First-principles data

InMgYCl6 (P-31c)
functional: HSE06
calculated band gap E_g: 4.48 eV

Au2YLa (P4/mmm)
functional: r2SCAN
interband part of Im ε(ω) at a photon energy of 3 eV: 4.4
interband part of Im ε(ω) at a photon energy of 5 eV: 9.0

Hf6NiGa2 (P-62m)
functional: r2SCAN
elastic stiffness C11: 220 GPa
elastic stiffness C12: 84.9 GPa
elastic stiffness C13: 85.1 GPa
elastic stiffness C33: 209 GPa
elastic stiffness C44: 84.2 GPa

Sc6PuO12 (R-3)
functional: HSE06
calculated band gap E_g: 2.80 eV

ordered Zr3In0.5Ga0.5 (Pm-3)
functional: r2SCAN
volume: 21.7 Å³/atom

TiGaBa2S5 (Cmc21)
functional: r²SCAN+rVV10
shear modulus μ: 28.0 GPa
modulus of elasticity in tension: 70.8 GPa
Poisson ratio (ν): 0.26
calculated density: 4.20 g/cm³
K: 49.4 GPa
A^U: 0.61

Ga5Rh4Fe (P4/mmm)
functional: r2SCAN
average Bader volume per Fe atom: 12.3 Å³
average Bader volume per Rh atom: 16.2 Å³
average Bader volume per Ga atom: 11.3 Å³

RhIn2S4 (Imma)
functional: r2SCAN
remark: metallic, and in good metals electrons carry most of the heat
ratio of bulk to shear moduli (K/G): 2.92
longitudinal wave velocity: 4.64 km s⁻¹
sound velocity v_T (shear mode): 2.25 km s⁻¹
average sound velocity: 2.53 km s⁻¹
Debye temperature T_D: 271 K
κ_ph,min: 0.66 W/mK